Crystal & Symmetry & Case & Method & Remark & Result \\
\hline
CdGeCO & P3m1, No. 156 & - & r²SCAN & - & V/N 15.3 Å³/atom \\
Br$_{2}$Cl$_{3}$F$_{3}$ & Cm, No. 8 & +1.5% (001) biaxial strain & PBE+D3(BJ) & doubtful & effective mass of electrons 1.64 mₑ \\